DFT results

1. CsCl-type cobalt monosilicide (space group Pm-3m, cubic), spins alternating (111) planes: r2SCAN (remark: doubtful: it includes the strain energy of another functional's geometry) ΔE vs. the FM-initialized calculation 139.4 meV per Co atom
2. tetragonal NiMnBaP₂ (space group I-4m2, tetragonal), +3% shear strain between [001] and [100]: vdW-DF2 average DOS within approximately ±0.2 eV of the Fermi level 0.663 states/eV per atom, strain-induced change in total energy 2.003 meV atom⁻¹, tangential stress 1.071 GPa